First-principles data

[r²SCAN] S at the Σ3 (110) twist grain boundary in bcc Mo, substituting on the most compressed Mo site, one solute atom per 0.84 nm² (remark: this method missed its lab check): segregation energy from a substitutional site in bulk Mo (negative if bound) = 0.00 eV